Simulation summary

* sinoite (Si2N2O), C_N-C_N complex, defect charge of +2: r2SCAN meta-GGA (remark: such values missed their lab check; the frozen core may make Si's shifts 10 to 20% too large) ΔE_B(Si 2p) w.r.t. perfect bulk (initial-state approx., 1 atom, 1.7 Å from defect center) 1.41 eV, ΔE_B(Si 2p) w.r.t. perfect bulk (initial-state approx., 1 atom, 2.2 Å from defect center) 0.95 eV, ΔE_B(Si 2p) w.r.t. perfect bulk (initial-state approx., 1 atom, 2.3 Å from defect center) 0.96 eV, ΔE_B(Si 2p) w.r.t. perfect bulk (initial-state approx., 1 atom, 2.5 Å from defect center) 1.50 eV, ΔE_B(Si 2p) w.r.t. perfect bulk (initial-state approx., 1 atom, 4.2 Å from defect center) 2.18 eV, ΔE_B(Si 2p) w.r.t. perfect bulk (initial-state approx., 1 atom, 5.5 Å from defect center) 1.44 eV
* 4H-SiC in P63mc, O on C's site next to Sc on Si's site, 4H polytype, charge -1, on the C site with 4 Si at 1.88 to 1.90 Å and the Si site with 4 C at 1.88 to 1.89 Å: r2SCAN meta-GGA (remark: such values missed their lab check; the frozen core may make Si's shifts 10 to 20% too large) initial-state Si 2p core-level binding-energy shift relative to the perfect crystal, averaged over 2 atoms 2.2 Å from the defect center 0.33 eV, ΔE_B(Si 2p) w.r.t. perfect bulk (initial-state approx., 1 atom, 2.5 Å from defect center) -1.47 eV, initial-state ΔE_B(Si 2p) w.r.t. perfect crystal (avg. of 2 atoms at r = 3.6 Å from defect center, lower-valued of 2 site types at this r) -0.54 eV, initial-state Si 2p core-level binding energy shift relative to the pristine crystal for an atom 3.6 Å from the defect center (higher value of 2 inequivalent site types at that distance) -0.19 eV, ΔE_B(Si 2p) w.r.t. perfect bulk (initial-state approx., 1 atom, 4.2 Å from defect center) -0.50 eV